| compound | space group | theory | remark | orientationally averaged effective hole mass (harmonic average) [mₑ] |
|---|---|---|---|---|
| BeAg2I4 | #121 | SCAN+rVV10 | - | 0.648 |
| K2CdGeSe2S2 | #5 | DFT (PBEsol) | doubtful | 0.771 |